r²SCAN+U gives trigonal Ba₃Mn₂O₉Sc (P-3m1, #164) an electric field gradient (EFG) V_zz at manganese nuclei of -0.16 ×10²¹ V/m², an EFG asymmetry parameter η at the Mn site of 0.00, an absolute value of the nuclear quadrupole coupling constant of manganese of 1.28 MHz, a maximum manganese nuclear quadrupole resonance (NQR) frequency of 0.384 MHz, an electric field gradient (EFG) V_zz at scandium nuclei of -0.19 ×10²¹ V/m² and an EFG asymmetry parameter η at the Sc site of 0.00. r²SCAN+rVV10 gives orthorhombic Bi₃SrZr (Pbcm, #57) a mean atoms-in-molecules (AIM) charge on Sr of 1.38 e, a mean atoms-in-molecules (AIM) charge on Zr of 1.28 e and a mean atoms-in-molecules (AIM) charge on Bi of -0.89 e.